Calculated properties

formula  system  method  remark  shift in Hf 4f7/2 core ionisation energy relative to hafnium attached to 4 I in HfI$_4$ gas [eV]
clean monoclinic HfO$_2$($\bar{1}$11) surface  Hf atom (bonded to 4 I, and to 2 O of the surface) of intact adsorbed HfI4, areal coverage of 0.76 per square nanometer  HSE06 ΔSCF on r²SCAN+rVV10 geometries  not checked against measurements; less sure for a transition metal in a compound  -1.42